Formula, Space group, Case, Functional, Remark, Isotropic hyperfine constant a of yttrium-89 [MHz], Anisotropic ⁸⁹Y hyperfine parameter b (A∥ = a + 2b) [MHz]
cubic Y2O3, No. 206, "Ca_Y–N_O center, charge +1, spin 1/2, on the Y site with 6 O at a mean 2.28 Å, about C1 symmetry, nucleus: Y with 6 O at 2.24 to 2.35 Å, 5.01 Å from the atom with the most spin", DFT-HSE06, the isotropic part lacks core polarization, -1.64, -0.18
polar orthorhombic HfO2, No. 29, "Si_Hf–Y_Hf center, charge 0, spin 1/2, about C1 symmetry, nucleus: Y with 8 O at 2.21 to 2.81 Å, part of the defect, 4.44 Å from the atom with the most spin", DD-PBE0 on HSE06 geometries, "a lower, rearranged state exists; the electron may be partly the host's own; the isotropic part lacks core polarization", 0.09, 0.03
HfZrO4, Pc, "Y on Zr's site next to a vacancy of O, polar orthorhombic phase, Hf and Zr in alternate (001) planes, charge +2, spin 1/2, on the O site with 1 Hf and 2 Zr at a mean 2.11 Å, about C1 symmetry, nucleus: Y with 7 O at 2.18 to 2.79 Å, part of the defect, 2.35 Å from the atom with the most spin", DD-PBE0 on HSE06 geometries, the isotropic part lacks core polarization, 0.77, -0.66